DFT results

| Compound | Symmetry | Theory | Plasma frequency along the a axis [eV] | Plasma frequency for light polarized along b [eV] | ωp (E ∥ c) [eV] | Highest Drude plasma frequency along any direction [eV] |
|---|---|---|---|---|---|---|
| BiScSe2 | R-3m | r²SCAN+rVV10 | 4.98 | 4.98 | 0.72 | 4.98 |
| Ba2PbInO6 | Fm-3m | r²SCAN+rVV10 | 2.26 | 2.26 | 2.26 | 2.26 |
| BeHfSi | I41md | r²SCAN+rVV10 | 2.18 | 2.18 | 2.19 | 2.19 |
| SbO2 | R32 | r²SCAN+rVV10 | 1.98 | 1.98 | 1.99 | 1.99 |
| Cu3Se4 | P-3m1 | r²SCAN+rVV10 | 3.44 | 3.44 | 3.68 | 3.68 |
| BiTlSe2 | P4/mmm | r²SCAN+rVV10 | 3.57 | 3.57 | 4.00 | 4.00 |
| AlSn2Ge2 | I-4 | r²SCAN+rVV10 | 3.79 | 3.79 | 4.00 | 4.00 |
| ScBiTe | P4/nmm | r²SCAN+rVV10 | 5.76 | 5.76 | 1.85 | 5.76 |